Simulation summary

When the (001) surface of tetragonal Fe<sub>4</sub>HfGe<sub>6</sub> (I-42m) (13.0 Å film) is calculated with DFT (LDA), the electron work function is 5.21 eV. We ran WC on the (101) surface of tetragonal tricalcium aluminate (I4/mmm) (3.6 Å film) and found that its conduction band minimum below the vacuum level is 2.04 eV. We ran DFT-PBEsol on the neutral point defect Vac<sub>S</sub> (next to 1 Hg and 3 Zn) in tetragonal Zn<sub>4</sub>HgS<sub>5</sub> (I-4) (30-atom cell, from the pure elements) and found that its formation energy is 2.34 eV. We ran OFR2 on La4Ag6CuNi (Fmm2) (remark: doubtful: it includes the strain energy of another functional's geometry) and found that its ΔE<sub>f</sub> is -0.25 eV/atom. When the (11-20) surface of NiCuSb2 (P-3m1) (6.1 Å film) is calculated with DFT-r2SCAN, the electron work function is 4.71 eV. When tetragonal WTa<sub>3</sub> (P4/mmm) is calculated with DFT-HSE06, the density of electronic states g(E) within roughly 0.4 eV on either side of the Fermi level is 0.879 states/eV per atom, the polycrystalline shear modulus in the Voigt-Reuss-Hill approximation is 70.70 GPa, the Young's modulus (Voigt–Reuss–Hill average) is 192.2 GPa, the ν<sub>VRH</sub> is 0.359, the aggregate compressional wave velocity V<sub>P</sub> is 4.310 km/s and the polycrystalline transverse sound velocity is 2.020 km/s. We ran r2SCAN+D3(BJ) on a freestanding sheet of monoclinic SnVHf<sub>2</sub>Se<sub>8</sub> (P2/m) (1 layer) (remark: not the ground state; doubtful) and found that its largest single-site spin moment (m<sub>max</sub>) is 1.286 μB. When a freestanding sheet of monoclinic ZrTeS<sub>4</sub> (C2/m) (3 layers) is calculated with HSE06+D3, the cleaving energy is 0.23 J m-2. We ran r2SCAN+rVV10 on the (010) surface of monoclinic BiCoZr<sub>3</sub> (P2<sub>1</sub>/m) (7.9 Å film) and found that its E<sub>surf</sub> is 1.85 J m-2. We ran DFT-HSE06 on the (10-11) surface of rhombohedral CoIr (R-3m) (4.5 Å film) (remark: doubtful: the cells may be in different spin or electronic states, so their differences needn't come from the stated change) and found that its density of electronic states g(E) within roughly 0.2 eV on either side of the Fermi level is 0.319 states/eV per atom, its degree of spin polarisation around E<sub>F</sub> is 42.95 % and its largest single-site spin moment (m<sub>max</sub>) is 2.270 μB. We ran mBEEF on the (10-10) surface of La6In2Al (P-62m) (7.3 Å film) and found that its density of electronic states g(E) within roughly 0.2 eV on either side of the Fermi level is 1.442 states/eV per atom. When the (110) surface of TiIrPdCu (F-43m) (10.7 Å film) is calculated with DFT-PBEsol, the E<sub>surf</sub> is 2.16 J m-2. When the (001) surface of monoclinic MnInI<sub>3</sub> (C2/m) (10.6 Å film) is calculated with DFT-PBEsol (remark: not the ground state), the magnetic moment is 1.00 μB/atom. We ran DFT-r2SCAN on orthorhombic HfGeSi<sub>2</sub>O<sub>8</sub> (Cmm2) and found that its average volume per atom is 9.3 Å3/atom. We ran DFT-PBEsol on the (110) surface of tetragonal RhCrTi<sub>2</sub> (P4/mmm) (10.6 Å film) and found that its electron work function is 4.44 eV. When orthorhombic IrV<sub>2</sub>WO<sub>8</sub> (Imm2) is calculated with DFT-HSE06, the magnetic moment is 0.25 μB/atom. When the neutral point defect Vac<sub>F</sub> in monoclinic HfCs<sub>2</sub>F<sub>4</sub>Cl<sub>2</sub> (C2/m) (36-atom cell, from the pure elements) is calculated with DFT-r2SCAN, the formation energy is 6.70 eV. We ran DFT-PBEsol on the neutral point defect Vac<sub>Sr</sub> in rhombohedral strontium hafnate (R-3c) (30-atom cell) (remark: doubtful: the cell's symmetry or starting geometry may have kept it from a lower structure) and found that its computed largest energy gap near the Fermi level is 4.073 eV and its computed occupied-unoccupied gap is 0.000 eV. When undoped SrHfO3 (cubic perovskite, Pm-3m) is measured, the band gap is 6.1 eV. We ran SCAN+rVV10 on BaPd2Au (R-3m) and found that its density of electronic states g(E) within roughly 0.2 eV on either side of the Fermi level is 0.352 states/eV per atom and its average Fermi velocity is 8.080 10⁵ m/s. We ran DFT-PBEsol on the (100) surface of tetragonal AlZnAu<sub>2</sub>La (I-4m2) (6.3 Å film) and found that its electron work function is 3.86 eV. We ran r2SCAN+D3(BJ) on the point defect Al<sub>Cu</sub> (site 1 of 2) in kesterite CZTSe (I-4) (1 in 8) (remark: doubtful) and found that its substitution energy E<sub>sub</sub> is 0.05 eV. When rhombohedral NiFeBaP<sub>2</sub>O<sub>8</sub> (R3) is calculated with DFT-PBEsol, the ΔE<sub>f</sub> is -2.11 eV/atom. When MgGaAlSe3Te (P1) is calculated with PET-OMat-S (machine-learned potential), the ΔE<sub>f</sub> is -0.79 eV/atom. When the (10-10) surface of hexagonal IrLa (P6<sub>3</sub>/mmc) (11.5 Å film) is calculated with DFT-HSE06 (remark: doubtful: it includes the strain energy of another functional's geometry), the E<sub>surf</sub> is 0.99 J m-2. When RaAg2SnS4 (I222) is calculated with HSE12s, the computed band gap is 1.65 eV. When the point defect Ge<sub>O</sub> (site 7 of 9) in monoclinic V<sub>3</sub>Ba<sub>2</sub>O<sub>9</sub> (P2<sub>1</sub>) (1 in 18) is calculated with mBEEF, the total spin moment m<sub>s</sub> of the cell is 4 μB and the largest single-site spin moment (m<sub>max</sub>) is 1.951 μB. We ran HLE16 on SrCa4O5 (C2/m) and found that its computed E<sub>g</sub> (direct) is 4.868 eV. We ran DFT-r2SCAN on the point defect Si<sub>Al</sub> in orthorhombic AlCu<sub>6</sub>Ti (Pmm2) (1 in 4) and found that its density of electronic states g(E) within roughly 0.4 eV on either side of the Fermi level is 0.435 states/eV per atom. We ran HISS on monoclinic Cu<sub>5</sub>Ni<sub>2</sub>Co (Pm) (remark: doubtful: the cells may be in different spin or electronic states, so their differences needn't come from the stated change) and found that its density of electronic states g(E) within roughly 0.4 eV on either side of the Fermi level is 0.226 states/eV per atom, its degree of spin polarisation around E<sub>F</sub> is -11.98 % and its largest single-site spin moment (m<sub>max</sub>) is 2.241 μB. When tetragonal VTaP<sub>2</sub>O<sub>10</sub> (P4mm) is calculated with DFT-PBEsol, the effective mass of electrons is 1.60 mₑ. We ran DFT-HSE06 on the (11-20) surface of hexagonal In<sub>2</sub>ZnIr (P6<sub>3</sub>/mmc) (11.1 Å film) and found that its electron work function is 4.40 eV. When orthorhombic Pt<sub>3</sub>PdZr<sub>2</sub>Mg<sub>2</sub> (Imm2) is calculated with DFT-r2SCAN, the mass density is 10.74 g/cc, the average distance from each atom to its closest neighbor is 2.692 angstrom, the cell parameter a is 4.368 angstrom, the b is 17.29 angstrom, the unit cell dimension c is 7.558 angstrom and the mean interatomic distance between palladium and its 11 nearest neighbouring atoms is 2.825 angstrom.